DFT results

When p-type carriers in LaScGe2O7 (C2) is calculated with HSE06 with spin–orbit coupling, the thermoelectric power at 900 K and a carrier density of 1e+18 cm⁻³ is 811 μV/K, the thermoelectric power at 900 K and a carrier density of 1e+19 cm⁻³ is 613 μV/K, the thermoelectric power at 900 K and a carrier density of 1e+20 cm⁻³ is 414 μV/K and the thermoelectric power at 900 K and a carrier density of 1e+21 cm⁻³ is 219 μV/K. When holes in BiTa2O6F (Imma) is calculated with r2SCAN with spin–orbit coupling, the thermoelectric power at 900 K and a carrier density of 1e+18 cm⁻³ is 857 μV/K, the thermoelectric power at 900 K and a carrier density of 1e+19 cm⁻³ is 659 μV/K, the thermoelectric power at 900 K and a carrier density of 1e+20 cm⁻³ is 461 μV/K and the thermoelectric power at 900 K and a carrier density of 1e+21 cm⁻³ is 262 μV/K. When mobile electrons in HgSnS (P3m1) is calculated with r2SCAN with spin–orbit coupling (remark: The undoped crystal's own electrons and holes change the coefficient by 10 μV/K or more up to 10¹⁹ per cm³ at 600 K and up to 10¹⁹ at 900 K, and the second set's often at heavier doping and lower temperature too. Those values hang on the gap, and on giving electrons and holes the same relaxation time. r2SCAN usually makes a gap too narrow. HSE06 gives these bands a gap of 0.62 eV), the thermoelectric power at 900 K and a carrier density of 1e+18 cm⁻³ is -93 μV/K, the thermoelectric power at 900 K and a carrier density of 1e+19 cm⁻³ is -220 μV/K, the thermoelectric power at 900 K and a carrier density of 1e+20 cm⁻³ is -236 μV/K and the thermoelectric power at 900 K and a carrier density of 1e+21 cm⁻³ is -100 μV/K. When p-type carriers in NaP15 (P-1) is calculated with r2SCAN with spin–orbit coupling, the thermoelectric power at 900 K and a carrier density of 1e+18 cm⁻³ is 755 μV/K, the thermoelectric power at 900 K and a carrier density of 1e+19 cm⁻³ is 563 μV/K, the thermoelectric power at 900 K and a carrier density of 1e+20 cm⁻³ is 365 μV/K and the thermoelectric power at 900 K and a carrier density of 1e+21 cm⁻³ is 168 μV/K.